First-principles data

At the r2SCAN+rVV10 level, the (21-31) surface plane of hexagonal Ba<sub>3</sub>MgS<sub>3</sub>Cl<sub>2</sub> in P6<sub>3</sub>/mcm, no. 193 (remark: perhaps lowered by a distortion) shows a surface energy per unit area of 0.53 J/m^2.